DFT results

* Al2 As1 Ga4 P4 Sb1 (space group Cmmm): DFT-PBEsol (remark: doubtful: the cell and its end members may not have kept one structure) Ga2AlP2As–Ga2AlP2Sb mixing energy (I4/mmm endmembers as reference) 8.166 meV/atom